crystal  case  theory  remark  O 1s BE (vs. E$_{vac}$ of the adsorbate-free surface, one-point calibration to experiment) [eV]  O 1s chemical shift referenced to the substrate's own O 1s line [eV]
hydroxylated monoclinic ZrO2(-111), with 4.5 bridging OH per nm²  O atom (bonded to H and C, and to Zr of the surface; donating an H bond to O) of intact adsorbed BuOH, coverage 0.75 per nm²  HSE06 ΔSCF on r²SCAN+rVV10 geometries  its lab check passed, but had no case like this; a bond of the surface opens  537.12  2.49